First-principles data

crystal & space group & system & functional & remark & minimum distance between any two atoms [Å] \\
\hline
ordered MnSi$_{0.5}$Ge$_{0.5}$ & P2$_{1}$ & - & PBE & - & 2.297 \\
Cd2 S1 Se2 Zn1 & Cm & - & PBE & - & 2.351 \\
CoNiGeSi & P21/m & - & PBE & - & 2.292 \\
eta2-AlCu & C2/m & - & PBE & - & 2.407 \\
Ga1 Hf2 Si1 & Pmn2$_{1}$ & - & PBEsol & doubtful & 2.468 \\
Ag1 Co2 Cu4 & C2/m & - & PBE & - & 2.309 \\
Cu2 Ge1 Se3 & Cc & - & r2SCAN & - & 2.374 \\
RbKLa2Te4 & C2/m & - & PBE & - & 3.248 \\
NbAs2 & C2/m & - & PBE & - & 2.481 \\
Al1 In2 N6 Sc3 & C2/m & - & PBEsol & - & 2.131 \\
Au3CuSn4 & C2/m & - & PBE & - & 2.644 \\
Al6 As3 P2 Sb1 & Cm & - & r2SCAN & - & 2.388 \\
CdZnO2 & Cm & - & PBE & - & 1.985 \\
Al2PAs & Cm & - & PBE & - & 2.388 \\
ordered W$_{0.5}$Mo$_{0.5}$Si$_{2}$ & C2/m & - & PBEsol & - & 2.580 \\
C1 Ge3 Si2 Sn2 & Cm & - & PBE & - & 2.066 \\
beta-GaAlO$_{3}$ & C2/m & - & PBE & - & 1.854 \\
Ge1 Si3 Ta1 Ti1 & C2 & - & PBE & - & 2.544 \\
In4N3Cl3 & Cm & - & PBEsol & - & 2.013 \\
LiBO2 & P21/c & - & r2SCAN & - & 1.326 \\
Te4 Ti1 Zn1 & P2/m & - & PBEsol & - & 2.682 \\
Ga3As2Sb & C2 & - & PBEsol & - & 2.450 \\
ordered Ta$_{0.5}$Nb$_{0.5}$P$_{2}$ & Cm & - & PBEsol & - & 2.202 \\
monoclinic Cu2GeS3 & Cc & - & PBE & - & 2.249 \\
delta-AuSn (11-20) & - & thickness t = 6.5 Å & PBEsol & doubtful & 2.765 \\
ordered ZnS$_{0.25}$Se$_{0.25}$Te$_{0.5}$ & Cm & - & PBE & - & 2.369 \\
ordered Sc$_{0.6}$Al$_{0.4}$N & C2/m & - & r2SCAN & - & 2.068 \\
Cr1 Li2 O3 & Cc & - & PBE & - & 1.924 \\
La3LuO6 & Cm & - & r2SCAN & - & 2.158 \\
Cr2 Na1 S4 & P2/m & - & PBE & - & 2.378 \\
β-CsCrCl$_{3}$ & - & - & r2SCAN & not the ground state & 2.382 \\
Na3ScCl6 & P21/c & - & PBE & - & 2.489 \\